Computed values

1. GeO₂ on (001) germanium, O vacancy (charge 0; 1.5 Å into the amorphous GeO2 from the interface; nearest its centre are Ge at 1.4 Å, Ge at 1.5 Å and O at 2.4 Å) in a stack: PBEsol on HSE06 geometries (remark: atoms' shifts narrowly missed their lab check; one small model of the interface) initial-state Ge 2p binding-energy shift caused by the defect (one atom 3.0 Å from the defect's centre) 0.04 eV, initial-state O 1s binding-energy shift caused by the defect (one atom 3.2 Å from the defect's centre, the lower in value of 2 sorts there) -0.02 eV, initial-state O 1s binding-energy shift caused by the defect (one atom 3.2 Å from the defect's centre, the higher in value of 2 sorts there) 0.06 eV, initial-state Ge 2p binding-energy shift caused by the defect (one atom 3.3 Å from the defect's centre) 0.06 eV, initial-state Ge 2p binding-energy shift caused by the defect (one atom 3.4 Å from the defect's centre) -0.02 eV, initial-state Ge 2p binding-energy shift caused by the defect (one atom 4.0 Å from the defect's centre) -0.02 eV